First-principles data

- amorphous mixed oxide of indium, gallium and zinc in the atomic proportions 3:2:1, O atom (neighbours Ga at 1.92 Å (which has 4 O), In at 2.16 Å (5 O), In at 2.17 Å (6 O), In at 2.31 Å (5 O); 1.73 Å from the defect) at an O vacancy holding one H (charge -1; as H on metal; the missing O was bonded to 2 In and 2 Ga; nearest metals In at 2.0 Å, In at 2.3 Å, Ga at 2.3 Å, Ga at 2.3 Å and In at 2.9 Å): HSE06 ΔSCF on r2SCAN geometries (remark: not checked against measurements; a learned potential made the glass; it may ionize in a larger cell; metals trap two of the electrons, and in HSE06 such forms are almost never as stable as charge +1; without the cell's charged background, about 0.2 eV higher per unit of positive charge) O 1s binding energy relative to the average for oxygen in the defect-free film -0.24 eV
- RuTi [#221], W diffusion by exchange with a vacancy, substitutional on the Ru site, paired with V_Ru: PBEsol on r2SCAN geometries (remark: not checked against measurements; an upper bound; activation energies built on it missed their lab check) migration barrier in all three dimensions 4.24 eV, E_saddle,max (solute hops) − E_min (solute–vacancy pair) 3.71 eV
- reactant-side complex (gas-phase ligand exchange, In(CH3)3 + AlH(CH3)2 → InH(CH3)2 + Al(CH3)3), S = 0: r2SCAN-D4//ωB97X-D3(BJ) (remark: not checked against measurements) 298 K enthalpy referenced to the isolated reactants -70.2 kJ/mol
- the reaction CH2CH* → CH2* + CH* on Ir(211): harmonic transition-state theory on r2SCAN+rVV10//rev-vdW-DF2 (remark: the same calculation in rev-vdW-DF2 missed its lab check on barriers) log10 k_fwd (s⁻¹) at 200 °C 0.8, log10 k_fwd (s⁻¹) at 300 °C 2.9, log10 k_fwd (s⁻¹) at 400 °C 4.4, log10(k_rev/s⁻¹) at 300 °C, per site at unit coverages -0.2
- In2O3 in the amorphous state, In atom (neighbours O at 2.06, 2.10, 2.17, 2.20 and 2.44 Å; nearest metal In at 3.29 Å; 1.91 Å from the defect) at an O vacancy (charge +1; the missing O was bonded to 4 In; nearest metals In at 1.9 Å, In at 2.2 Å, In at 2.3 Å, In at 2.6 Å and In at 3.6 Å): LAK on r2SCAN geometries (remark: a learned potential made the glass; it may ionize in a larger cell; this form is never the stable one in HSE06) s-channel spin population in the atom's projector augmented-wave sphere 0.025 electrons, p-orbital spin population in the atom's PAW sphere 0.021 electrons, d-orbital spin population in the atom's PAW sphere 0.005 electrons
- fluorinated (111) surface of MgO bearing 13.1 bridging F per nm², following replacement of 2.2 O per nm² by 2 F apiece, reaction O(surface) + 2 HF(g) → 2 F(surface) + H2O(g), surface area of 0.92 nm² per cell: r2SCAN+rVV10 (remark: not checked against measurements; a rebuilt layer, which a real surface needn't reach) mean energy change of the reaction on going from zero to this coverage -0.81 eV, mean differential reaction energy over the coverage step from 1.1 per nm² to this coverage -1.51 eV
- amorphous GaZnO_x (Ga/Zn = 1/5), Ga atom (neighbours O at 1.81, 1.83 and 1.91 Å; H at 1.59 Å; nearest metal Zn at 2.87 Å; 1.59 Å from the defect) at an O vacancy holding one H (charge +1; as H on metal; the missing O was bonded to 2 Ga and 1 Zn; nearest metals Ga at 1.7 Å, Zn at 1.8 Å, Ga at 3.0 Å, Zn at 3.5 Å and Zn at 3.5 Å): r2SCAN (remark: not checked against measurements; a learned potential made the glass; includes a lasting rearrangement of the glass; without the cell's charged background, about 0.2 eV higher per unit of positive charge; with the core hole its sign may differ) initial-state Ga 1s binding energy relative to the average for gallium in the defect-free film 0.28 eV, initial-state contribution to the Ga 1s binding energy shift, referenced to the same atom with no defect present 0.28 eV
- decomposition of chemisorbed or physisorbed CH3C(CH3)N to surface-bound CH3C(CH2)N and H on Ni/Si-terminated NiSi(111): RPBE//rev-vdW-DF2 energy barrier for the surface reaction from the adsorbed initial state 0.88 eV
- polar tetragonal (P4mm) PbTiO3(001) slab between the (001) faces of two short-circuited platinum electrodes, 21 cation planes thick, ending in TiO2, fcc Pt strained to fit the film, abrupt single-domain model: r2SCAN+rVV10 (remark: not checked against measurements) P⊥(mid-film)/P⊥(bulk) 96 %
- amorphous Si3N4 with 4.3 NH2 and 4.3 NH per nm², reaction APTES → SiC9H23NO3* (in which the surface's N-Si bond parts; APTES = (3-aminopropyl)triethoxysilane), 1.16 nm² cell: ωB97M-V//r2SCAN+rVV10 (remark: r2SCAN+rVV10 missed its lab check on barriers; crowded by its periodic images; its edge-sharing tetrahedra may be unusually reactive; one patch of a glass that a learned potential made; the slab has a lower form) energy barrier with respect to the adsorbed state 1.52 eV
- gas-phase dissociative ionization e⁻ + SiH3(NEt2) → SiH2(NEt2) + H⁺ + 2 e⁻: B2GP-PLYP-D3(BJ)//ωB97X-D3(BJ) (remark: not checked against measurements) thermodynamic energy threshold E_thr at 0 K 17.26 eV
- the reaction Rh(C2H4)2Cp(g) + AlCl3(g) + 2 H2(g) → RhAl(s) + CpH(g) + 2 C2H4(g) + 3 HCl(g): CCSD(T) with measured sublimation enthalpies and rev-vdW-DF2's formation energy of the solid heat of reaction at 298 K (ΔH) 1.20 eV
- Zr5NiSb3 [P63/mcm], r2SCAN structure: r2SCAN + Boltzmann transport with a constant mean free path (remark: this method missed its lab check; the mean Hall coefficient's sign depends on the scattering that is assumed; so anisotropic that a polycrystal's value can lie far from the mean) weak-field ordinary Hall coefficient at 295 K with the magnetic field along the a axis 0.602 ×10⁻¹⁰ m³/C, low-field ordinary Hall coeff. (295 K, B ∥ c, n-type negative) 7.03 ×10⁻¹⁰ m³/C, directionally averaged low-field Hall coefficient R0 at T = 295 K 2.75 ×10⁻¹⁰ m³/C
- atomic F adsorbed on amorphous SiO2 with 4.1 Si-CH3 per nm², coverage of 0.69 × 10¹⁴ cm⁻²: r2SCAN+rVV10 (remark: one small patch, and a learned potential made the glass; at best metastable, as a reacted form is lower in r2SCAN+rVV10) deformation energy of the substrate 3.76 eV, adsorbate-surface interaction energy E_int at the adsorbed geometry -5.50 eV, dispersion component of the adsorption energy from the nonlocal correlation functional -0.04 eV, adsorption ΔZPE 0.07 eV, highest-frequency harmonic mode of the adsorbate 857 cm⁻¹
- fivefold site of GaF3(01-12), ligand transfer F* + SiHCl(CH3)2 → Cl* + SiHF(CH3)2, which hands Cl to a top Ga atom (originally bonded to 5 F), surface area of 2.01 nm² per cell: r2SCAN+rVV10 (remark: not checked against measurements; the ligand ends on another atom) overall reaction energy, separated reactants to separated products -0.60 eV, energy to desorb the gaseous product 0.80 eV
- otherwise H-covered GaN(0001), reaction H2(g) + CH3* → H* + CH4(g) (exchange with a surface group; the molecule's H atom bonds to the surface group's C atom, and the rest of the molecule stays on the surface) at a surface Ga atom, H on three top atoms in four, a neighbouring Ga bears H, 1.05 nm² cell: r2SCAN+rVV10 d(H–C) at the TS (bond formed) 1.47 Å, d(H–H) at the TS (bond cleaved) 0.99 Å, TS bond length of the Ga–C bond that is cleaved 2.12 Å, νi(TS), lower bound 950 cm⁻¹